Calculated properties

At the RPBE + dilute-defect thermodynamics level, Al₅W (P6₃22, #182) (0.2 at.% excess Al) (remark: the same calculation in r2SCAN missed its lab check on diffusion in compounds; a lower path may exist) shows a Q_eff ∥ c (300 °C, W antisite-vacancy pair, formation + migration) of 6.34 eV.